Simulation summary

Calculations on GdCaO2 (10-17) (R-3m) with r²SCAN yield a WF of 2.92 eV.
With r²SCAN, we obtain for Ni2SrSb2 (116) (I4/mmm) (spin-unpolarized) a WF of 3.78 eV.